Simulation summary

## Heusler SnMnPd2
r2SCAN meta-GGA results
nearest neighbours (Pd–Mn): 2.77 Å
nearest neighbours (Pd–Sn): 2.77 Å

## NiTlO3 [No. 62]
r2SCAN meta-GGA results
nearest neighbours (Ni–O): 1.94 Å
nearest neighbours (Tl–O): 2.21 Å

## Rh2PrP2 [No. 129]
r2SCAN meta-GGA results
nearest neighbours (Rh–P): 2.34 Å
nearest neighbours (Pr–P): 3.12 Å

## PaTl2NaBr8 [No. 10]
r2SCAN+rVV10 results
nearest neighbours (Pa–Br): 2.69 Å
nearest neighbours (Na–Br): 2.86 Å
nearest neighbours (Tl–Br): 3.04 Å

## AsP [No. 12]
r2SCAN+rVV10 results
nearest neighbours (P–P): 2.27 Å
nearest neighbours (As–P): 2.42 Å

## VO2(M1) [P21/c]
r2SCAN+U results
nearest neighbours (V–O): 1.80 Å

## Pt2Ba6As [No. 12]
r2SCAN+rVV10 results
nearest neighbours (Ba–Pt): 3.10 Å
nearest neighbours (Ba–As): 3.21 Å

## SnAg3P7 [No. 11]
r2SCAN meta-GGA results
nearest neighbours (P–P): 2.19 Å
nearest neighbours (Ag–P): 2.49 Å
nearest neighbours (Sn–P): 2.62 Å

## MoSi2-type Al2Os
r2SCAN meta-GGA results
nearest neighbours (Os–Al): 2.60 Å

## Sn3Ce [No. 221]
r2SCAN meta-GGA results
nearest neighbours (Ce–Sn): 3.35 Å

## V2CP MAX phase [P63/mmc]
r2SCAN meta-GGA results
nearest neighbours (V–C): 2.07 Å
nearest neighbours (V–P): 2.41 Å

## Pt3MnSe8 [No. 166]
r2SCAN+rVV10 results
nearest neighbours (Mn–Se): 2.50 Å
nearest neighbours (Pt–Se): 2.50 Å

## MnBaP2O7 [No. 14]
r2SCAN+U results
nearest neighbours (P–O): 1.51 Å
nearest neighbours (Mn–O): 2.08 Å
nearest neighbours (Ba–O): 2.67 Å

## Ru3ScC [No. 221]
r2SCAN meta-GGA results
nearest neighbours (Ru–C): 2.03 Å
nearest neighbours (Sc–Ru): 2.87 Å

## SrAl2O4 [P21]
r2SCAN meta-GGA results
nearest neighbours (Al–O): 1.74 Å
nearest neighbours (Sr–O): 2.51 Å

## CaFe2O4-type Co2CaO4
r2SCAN meta-GGA results
nearest neighbours (Co–O): 1.89 Å
nearest neighbours (Ca–O): 2.32 Å